Calculated properties

| Crystal | System | Theory | Remark | Result |
|---|---|---|---|---|
| α-GaN | complex of a N vacancy and a S-for-N substitution, charge +1, spin 1/2, about C1 symmetry, nucleus: N with 4 Ga at 1.93 to 1.95 Å, 1.93 Å from the atom with the most spin | r2SCAN on HSE06 geometries | in a test radical the isotropic part was over 25% off the all-electron value | a_iso(¹⁴N) 25.9 MHz; dipolar hyperfine coupling T of ¹⁴N (A∥ = A_iso + 2T) 3.01 MHz |
| m-Hf₀.₅Zr₀.₅O₂ (001) slab in vacuum (P21/c, 6 cation layers) | Hf and Zr in alternate planes, 2×1 cell, bare, doped with 1 N for O and 1 F for O per 53 Å² cell, dopants in the second cation layer at the face with the lower vacuum level before doping | one-shot HSE06 on r2SCAN+rVV10 orbitals and geometries | the same calculation in r2SCAN+rVV10 missed its lab check | segregation energy relative to dopants at the film center (negative when segregation is favored) -0.011 eV per N |
| clean Ge(001)-(2×1) apart from the reaction site | reaction CH3* → CH2* + H* (decomposition of an adsorbed fragment; the group's H moves to a surface Ge atom that is three or more bonds from its site) at the two atoms of one dimer (Ge-CH3 and Ge-H), cell cross-section 2.56 nm² parallel to the surface | rev-vdW-DF2//r2SCAN+rVV10 | not checked against measurements; other bonds change too | energy of reaction 0.92 eV |
| an α-In2Se3-type monolayer of Al2Se2Te (Se-Al-Te-Al-Se from the bottom) | in a form with sixfold metals and the middle anion centred (AbCaB), on the polar form's lattice | HSE06 on r2SCAN+rVV10 geometries | not checked against measurements | ΔE relative to the polar phase 113.57 meV per 5-atom cell |